Calculated properties

Within HISS, a neutral Au vacancy defect in AuRhNb6 [Pm-3] (32-site supercell) is found to have a density of electronic states g(E) within roughly 0.4 eV on either side of the Fermi level of 0.700 states/eV per atom.

Within HSE06, neutral interstitial B in dicobalt germanide [P4/nmm] (24-site supercell) is found to have a density of electronic states g(E) within roughly 0.4 eV on either side of the Fermi level of 0.182 states/eV per atom, a spin polarisation near the Fermi level of 37.58 %, a total spin magnetic moment of the cell of 23 μ_B and a largest local magnetic moment (spin contribution) of 1.972 μ_B.

Within r2SCAN, Zn3Sr4Si [Pmm2] is found to have a density of electronic states g(E) within roughly 0.4 eV on either side of the Fermi level of 0.691 states/eV per atom.

Within LDA, substitutional Co on the Ni site (next to 1 Ti and 7 Zn) in Zn2Ni3Ti [P-3m1] (with 4.17% cobalt) is found to have a density of electronic states g(E) within roughly 0.4 eV on either side of the Fermi level of 0.702 states/eV per atom.

Within HISS, Pb substituting for Bi in La6Bi2AsTe3 [P-1] (1 in 6) is found to have a density of electronic states g(E) within roughly 0.4 eV on either side of the Fermi level of 0.325 states/eV per atom.

Substitutional Cd on the Zn site (site 2 of 3) in GaZn5Ca6 [C2/m] (1/15 substitution) was studied in r2SCAN, where its density of electronic states g(E) within roughly 0.4 eV on either side of the Fermi level equals 0.563 states/eV per atom.

Within HSE06, substitutional In on the Mg site in AgLaMgCa [P4mm] (1/8 substitution) is found to have a density of electronic states g(E) within roughly 0.4 eV on either side of the Fermi level of 0.688 states/eV per atom.

Co3Ru3Mo2 [P-6m2] was studied in rMS-RPBEl, where its density of electronic states g(E) within roughly 0.4 eV on either side of the Fermi level equals 0.833 states/eV per atom.